Computed values

Within r²SCAN, carbon substituting for aluminum adjacent to carbon substituting for aluminum in α-Al₂O₃ (charge +2, Ci symmetry, local vibrational mode: the 6th highest of 6, mostly of atoms other than the defect's C and C) (remark: its lab check passed, but had no case like this) is found to have a ¹²C→¹³C isotope shift of the harmonic frequency with both defect C atoms substituted of -1.3 cm⁻¹.
A Zn atom (bonded to 4 O; 3.31 Å from the defect) at an O vacancy (charge +2; the missing O was bonded to 2 In and 1 Ga; nearest metals In at 2.5 Å, In at 2.6 Å, Ga at 2.6 Å, Ga at 3.2 Å and Zn at 3.2 Å) in non-crystalline InGaZnO₄ formed by cooling at 3 kelvin per picosecond was studied in r²SCAN (remark: such values missed their lab check; a learned potential made the glass), where its ⁶⁷Zn quadrupolar coupling constant C_Q equals -22.3 MHz and its quadrupolar asymmetry parameter η_Q equals 0.38.
Within r²SCAN, hydrogen interstitial close to the amorphous HfO₂/amorphous InGaZnO₄ interface (d = 1.0 Å from interface 1 into a-InGaZnO₄, bonding: 1 O (q = +1), 1 In + 1 Zn (q = -1), E_F = VBM of a-InGaZnO₄, reference: molecular H₂) (remark: one site in one model; not checked against measurements) is found to have an E_f (q = +1) of -2.29 eV and an E_f (q = -1) of 2.93 eV.
Phosphorus substituting for silicon adjacent to magnesium substituting for silicon in alpha-quartz SiO₂ (charge 0, spin 1/2, about C1 symmetry, nucleus: O with 2 Si at 1.60 to 1.62 Å, 2.57 Å from the atom with the most spin) was studied in HSE (remark: HSE06, which gave the structure, may spread the hole too far), where its p-orbital spin population in the atom's PAW sphere equals 0.049 electrons.
Within LDA, yttrium-doped tetragonal ZrO₂ (P42/nmc) with a dopant cation fraction of 6.25%, compensating oxygen vacancies at a site fraction of 1.56% and the dopants filling neighboring cation planes one by one along the polar phase's c direction (σ = 0, Zr₃₀Y₂O₆₃ supercell) is found to have an ε_∞ (mean) of 5.51.
An O atom (neighbours Ga at 1.89 Å (which has 4 O), Ga at 1.91 Å (4 O), Zn at 1.99 Å (3 O), Zn at 2.18 Å (4 O); 3.34 Å from the defect) at an O vacancy (charge +1; the missing O was bonded to 2 Ga and 1 Zn; nearest metals Zn at 1.9 Å, Ga at 2.1 Å, Ga at 2.3 Å, Ga at 3.2 Å and Zn at 3.2 Å) in a-GaZnO (Ga:Zn = 1:1) was studied in LAK on r2SCAN geometries (remark: not checked against measurements; a learned potential made the glass; it may ionize in a larger cell; this form is never the stable one in HSE06), where its Fermi contact coupling A_iso of ¹⁷O equals -90.0 MHz, its ¹⁷O HFC tensor principal value of least magnitude equals -84.0 MHz, its ¹⁷O hyperfine principal value (intermediate in magnitude) equals -84.0 MHz and its ¹⁷O hyperfine principal value (largest in magnitude) equals -103 MHz.
Within r2SCAN on HSE06 geometries, a tantalum interstitial in monoclinic HfO₂ [P2₁/c, No. 14] (charge 0, spin 1/2, about C1 symmetry, nucleus: Hf with 7 O at 2.02 to 2.23 Å, 3.35 Å from the atom with the most spin) (remark: hardly checked against measurements for such a metal; the orbital term is left out, and may be large; the isotropic part lacks core polarization) is found to have an isotropic hyperfine coupling constant of ¹⁷⁷Hf of 7.76 MHz and a ¹⁷⁷Hf dipolar HFC A_dip (A∥ = A_iso + 2A_dip) of 0.20 MHz.
Ag impurity in Ti₂N (titanium nitride) [P4₂/mnm, No. 136] (rich limits from the elemental reference phases or the onset of spontaneous vacancy formation, neglecting secondary compound phases) was studied in optB86b-vdW on r2SCAN geometries (remark: the same calculation in r2SCAN missed its lab check; this route is in doubt), where its Ti-rich equilibrium activation enthalpy of diffusion via V_Ti, with its most stable site as the zero of energy equals 5.57 eV and its Q (V_Ti mechanism, equilibrium, N-rich, from the most stable site) equals 3.39 eV.
gaseous SnHEt⁻ (doublet, anion of: ethylhydridotin) was studied in ωB97X-D3(BJ), where its Hirshfeld charge of the tin atom equals -0.42 e, its q_Hirshfeld(terminal H on central Sn) equals -0.20 e, its Hirshfeld charge of the ethyl ligand equals -0.38 e, its Hirshfeld atomic spin population of tin equals 0.88, its unpaired spin population on the terminal H of the central Sn from Hirshfeld analysis equals 0.02 and its Hirshfeld spin population on the ethyl ligand equals 0.09.
Within DD-PBE0 on HSE06 geometries, a nitrogen-site vacancy adjacent to boron substituting for silicon in β-Si₃N₄ [P6₃/m, No. 176] (charge -1, spin 1/2, on the N site with 3 Si at a mean 1.73 Å, about Cs symmetry, nucleus: N with 3 Si at 1.71 to 1.81 Å, 1.81 Å from the atom with the most spin, mean of 2 alike) (remark: this charge is never the stable one) is found to have a ¹⁴N isotropic hyperfine coupling constant of 9.16 MHz, a ¹⁴N dipolar HFCC A_dip (A∥ = A_iso + 2A_dip) of 0.58 MHz, a quadrupolar coupling constant C_Q for nitrogen-14 of -2.29 MHz and a Voronoi spin population of the atom of 0.013 electrons.
Within optB88-vdW//r2SCAN+rVV10, the reaction Ta(NMe2)5 → Ta(NMe2)4* + NMe2* (Ta(NMe2)5 = pentakis(dimethylamido)tantalum) at a full inhibitor layer of aniline (bound by aniline → C6H6N* + ½ H2; 1.9 per nm²), less one molecule per cell, on bare Ru(0001) surface (A = 1.57 nm² per cell) (remark: not checked against measurements) is found to have a reaction energy to the adsorbed products, relative to the separated reactants of -1.13 eV.
the gas-phase dissociative ionization e⁻ + InH2Me → InHMe + H⁺ + 2 e⁻ was studied in ωB97M-V//ωB97X-D3(BJ) (remark: not checked against measurements), where its thermodynamic threshold energy at 0 K equals 16.51 eV.
V_N near the Si₃N₄/Si(001) interface (d = 1.6 Å from interface 2 into a-Si₃N₄, local coordination 3 × Si) was studied in HSE (remark: one site in one model; one charge is only metastable; the glass itself may hold the carrier; this method missed its lab check; includes rebonding), where its vertical CTL (0 → +1) referenced to the Si VBM equals -0.10 eV, its E_rel (q: 0 → +1, after the vertical transition) equals 2.20 eV and its 1D configuration coordinate offset ΔQ, charge states +1/0 equals 6.9 amu^½ Å.
The reaction O-GaMe2* + O3 → O-GaMe(OOOMe)* (oxidant's insertion; following O-H* + GaMe3 → O-GaMe2* + CH4; the grafted Ga is bonded to one O and one OH of the surface) on OH-terminated β-Ga₂O₃(010) with 5.8 terminal OH/nm² plus 5.8 bridging OH/nm² (A = 1.37 nm² per surface cell) was studied in r2SCAN+rVV10, where its zero-point correction to ΔE_rxn, from the separated reactants to the product equals 0.16 eV.
Within B3LYP-D4/C-PCM, the first intermediate in the aqueous cleavage of the Hf-O bond of Hf(OH)3-OSi(OH)3 (a cluster model of a silicate of Hf) by HF with H3O⁺ (3 further explicit waters, etchant at 1 mol/L, its parts already together, a path on which the metal first binds the new group; at this point: with the bond whole and a new group other than water on the metal) is found to have a Hf-O bond distance (bond to the leaving group) of 2.000 Å, a hafnium–fluorine distance in the new bond of 1.983 Å and an entering group–reaction centre–leaving group bond angle of 96 deg.
An O atom (bonded to 3 Ga; 2.34 Å from the defect) at interstitial H (charge -1; as a hydroxyl; nearest metals Ga at 2.3 Å, Ga at 2.4 Å, Ga at 2.4 Å, Ga at 2.9 Å and Ga at 3.0 Å) in a-GaZnO (Ga:Zn = 5:1) was studied in HSE06 on r2SCAN geometries (remark: such values missed their lab check; a learned potential made the glass; metals trap two of the electrons, and in HSE06 such forms are almost never as stable as charge +1), where its C_Q(¹⁷O) equals 5.78 MHz.
Within r2SCAN+rVV10, MoCl5 adsorbed on a full inhibitor layer of benzotriazole (bound by benzotriazole → C6H5N3*; 2.0 per nm²) on bare Mo(110) surface (A = 1.54 nm² per cell) (remark: not checked against measurements; the inhibitors move aside, over an unknown barrier) is found to have an E_ads of the molecule (negative = bound) of -3.90 eV.
a C dangling bond (backed by three Si) near the interface of SiO2 on the polar faces of 4H-SiC (1.0 Å into the 4H-SiC from interface 2, the C face, (000-1), of 4H-SiC against SiO2) was studied in HSE (remark: one site in one model), where its total spin magnetisation in charge state +1 equals 0.00 μB, its C–Si bond length, the shortest bond of the C atom, in charge state +1 equals 1.862 Å and its IAO atomic charge of C for the defect in charge state +1 equals -0.58 e.
A Ga atom (bonded to 4 O at 1.83 to 1.92 Å) in amorphous In-Ga-Zn oxide (In:Ga:Zn = 1:4:1) (defect-free, quenched sample 2) was studied in LAK on r2SCAN geometries (remark: such values missed their lab check; a learned potential made the glass; the sign means little, as η is near 1), where its NQCC C_Q for Ga-71 equals -20.4 MHz.
Within ωB97M-V/SMD//B3LYP-D4, the second transition state in the aqueous oxidation of the Si-Si bond of SiF-Si under the dimer of a nine-atom cage cut from Si(100) and capped with H (a cluster model of silicon) by H2O2 (3 further explicit waters, etchant at 1 mol/L, multistep oxidation; at this point: Si-O forms, Si-Si breaks, O-O breaks and 2 H transfers) is found to have a Wiberg bond index of the Si–Si bond to the leaving group of 0.67, an intrinsic atomic orbital partial charge on the central silicon atom of 0.80 e and an intrinsic atomic orbital (IAO) charge of the departing silicon of 0.15 e.
Within transition-state theory on HSE06-D3(BJ)//r2SCAN+rVV10, the reaction MoO2Cl* + H2 → MoHO2* + HCl on amorphous MoO3 with 4.1 OH per nm² (a model of molybdenum's native oxide), carrying the product of O-H* + MoO2Cl2 → O-MoO2Cl* + HCl (cell footprint 1.46 nm², gas pressure set to 10 Pa) (remark: not checked against measurements; an approximate top, which may be no true saddle; one patch of a glass that a learned potential made; the precursor's own reaction is doubtful; with estimated vibrations) is found to have a log10 of the site-normalised net rate (s⁻¹) at 150 °C, parallel reactions not considered of -11.9, a log10 of the site-normalised net rate (s⁻¹) at 250 °C, parallel reactions not considered of -9.1, a log10 of the site-normalised net rate (s⁻¹) at 350 °C, parallel reactions not considered of -7.2 and a log10 of the site-normalised net rate (s⁻¹) at 450 °C, parallel reactions not considered of -5.8.
the Ni adatom on Si-terminated fluorite NiSi2(311) (lowest-energy termination, no surface reconstruction) was studied in r2SCAN + transition-state theory with r2SCAN vibrations (remark: this method missed its lab check on pure metals' adatoms; its lowest form is Ni on Si's site plus Si adatom; which defect holds an off-stoichiometry is unsure; a lower path may exist; a lower form of the defect may exist; this ideal face wouldn't be stable in equilibrium), where its log10 of the surface diffusion coefficient for mass transport times layer thickness, δD_s in cm³/s, at 100 °C along [01̄1] for the stoichiometric crystal equals -33.5, its log10 of the surface diffusion coefficient for mass transport times layer thickness, δD_s in cm³/s, at 300 °C along [01̄1] for the stoichiometric crystal equals -25.2 and its log10 of the surface diffusion coefficient for mass transport times layer thickness, δD_s in cm³/s, at 400 °C along [01̄1] for the stoichiometric crystal equals -22.9.
Within HISS, interstitial Cl in amorphous In-Ga-O with an In/Ga atomic ratio of 3/1 (at a site where it rests at charge -1 as a chloride ion, with Cl bonded to In at 2.59 Å, In at 2.61 Å, In at 2.69 Å, In at 2.95 Å, Fermi level at the conduction band minimum, against ½Cl2) (remark: a learned potential made the glass; not checked against measurements; one site in one model; includes a lasting rearrangement of the glass) is found to have an E_f (q = -1) of -1.37 eV.
The reaction SiHCl(g) + H* → SiH2Cl* (insertion in a surface bond) at a surface Si atom on H-terminated 4H-SiC(112̄0) (A = 1.07 nm² per surface cell) was studied in r2SCAN+rVV10, where its zero-point energy correction to the activation energy from the adsorbed state equals -0.01 eV, its ΔZPE of the transition state relative to the separated reactants equals 0.04 eV, its ZPE(adsorbed state before reaction) − ZPE(separated reactants) equals 0.05 eV and its zero-point correction to ΔE_rxn, from the separated reactants to the product equals 0.09 eV.
C₂H₆ on 1 ML CH₃-capped Si(111) (one CH₃ atop each top Si) (coverage 0.87 × 10¹⁴ cm⁻², molecular state) was studied in r2SCAN+rVV10 (remark: not checked against measurements), where its E_ad (negative values indicate attraction to the surface) equals -0.16 eV.
Nickel substituting for lanthanum in A-type La₂O₃ was studied in r²SCAN (remark: this charge state isn't settled), where its Bader charge of the Ni atom in charge state +2 equals 1.37 e.
Within r2SCAN-D4//ωB97X-D3(BJ) (ωB97X-V for some structures), the gas-phase reaction MoOF4 + Si(NH2)4 → Mo(NHSi(NH2)3)(OH)F4 (second reactant: a molecular model of an amino group; surface modeled: silicon nitride) (remark: not checked against measurements; a species has a lower, rearranged form) is found to have an enthalpy change from reactants to products at 298 K of 13.1 kJ mol⁻¹.
Titanium substituting for zirconium in ZrSi₂ (zirconium silicide) [Cmcm, No. 63] was studied in LAK + defect scattering theory (remark: not checked against measurements), where its direction-averaged residual resistivity per atomic percent in the dilute limit equals 1.26 μΩ cm per at.%.
Within r2SCAN+rVV10, the reaction B-C + NH3 → B-NH2 + H-C of one molecule with one B-C bond in SiBCN (amorphous, 8 at% H, model formula Si₂₈B₂₄N₅₄C₈H₁₀) (local environment of one bond selected as typical: 1.55 Å long, 2 N and 1 C on the attacked B, 2 B and 2 Si on the outgoing C, whose other bonds lie at 99°, 111° and 118° to it) (remark: barely checked against measurements; the glass is a bond-switching model; other bonds change too; this glass's gap and easiest reactions may be those of defects; probably about 0.2 eV too low, to judge by coupled cluster on molecules; includes the molecule's move from another atom, where it may react more easily) is found to have an E_act with respect to the molecule's most favorable state next to the bond of 2.89 eV.
Within r²SCAN, tetragonal (P42/nmc) ZrO2 with Gd on 12.5% of the cation sites, Ti on 6.25% of the cation sites and compensating vacancies on 3.12% of the O sites (stress-free, one quasi-random Zr26Gd4Ti2O62 cell) (remark: not checked against measurements) is found to have a minimum pseudocubic lattice parameter of 5.120 Å, a b_pc (a_pc ≤ b_pc ≤ c_pc) of 5.148 Å and a longest pseudocubic lattice parameter of 5.186 Å.
An F atom (in F2N; bonded to N; accepting an H bond from O) of reacted NF3 (split into F2N (on Ti) and F (on Ti)) on O/TiN(111) (1 ML in bulk-continuation N sites, 1/3 of the O present as OH) (θ = 1.08 nm⁻²) was studied in PBEsol ΔSCF on r2SCAN+rVV10 geometries (remark: its lab check passed, but had no case like this; an idealized termination; other products may be lower), where its F 1s BE (vs. E_F, one-point calibration to experiment) equals 686.41 eV.
Within GGA-PBEsol, a substitutional aluminum impurity in alpha-Ti [P6₃/mmc, No. 194] (remark: this method missed its lab check) is found to have a V_rel of -1.9 Å3, a slope of the defect formation energy versus biaxial strain in the (001) plane (tensile positive) of 27 meV/% and a dE_f/dε (uniaxial stress ∥ [100], tensile ε > 0) of 8 meV/%.